DFT results

amorphous In-Zn oxide (In:Zn = 5:1), Zn atom (neighbours O at 1.95, 2.03 and 2.06 Å; H at 1.67 Å; nearest metal In at 3.01 Å; 1.67 Å from the defect) at an O vacancy holding two H (charge +2; as one H on metal and a hydroxyl; the missing O was bonded to 2 In and 1 Zn; nearest metals Zn at 1.8 Å, In at 2.2 Å, In at 2.5 Å, In at 3.4 Å and In at 3.4 Å) by HSE06 on r²SCAN geometries (remark: such values missed their lab check; a learned potential made the glass) => ⁶⁷Zn NQCC (C_Q) 17.9 MHz, ηQ 0.39
the gas-phase reaction CH3CH2N(CH3)CH3 → N(CH3)2 + C2H5 by RPBE//PBE0-D3(BJ) => ΔrH(298 K) 264.0 kJ mol⁻¹
bixbyite In2O3, zinc-germanium pair (Zn_{In}–Ge_{In}), charge +1, spin 1/2, on the In site with 6 O at a mean 2.18 Å and the In site with 6 O at a mean 2.19 Å, about C1 symmetry, nucleus: Zn with 5 O at 2.04 to 2.19 Å, part of the defect, 2.19 Å from the atom with the most spin by HSE06 (remark: a lower, rearranged state exists; the isotropic part lacks core polarization) => ⁶⁷Zn HFC tensor eigenvalue of least magnitude -37.5 MHz, zinc-67 hyperfine interaction along the principal axis of intermediate coupling strength -40.2 MHz, largest-magnitude principal value of the ⁶⁷Zn hyperfine tensor -46.5 MHz
TiSi in Pnma, (001) face, FeB-type structure, axes b < c < a, 20.0 Å slab, relaxed in the 1×1 cell, cut between atomic planes 1.28 Å apart, with Ti outermost on both sides by r2SCAN => work function φ 3.95 eV